Calculated properties

crystal  space group  functional  remark  energy of mixing from GeTe and SnTe in the R3m structure [meV/atom]
ordered Sn0.5Ge0.5Te  Pm  RPA@r²SCAN  doubtful: it includes the strain energy of another functional's geometry  18.50
ordered Sn0.75Ge0.25Te  R3m  DFT-HSE06  -  11.46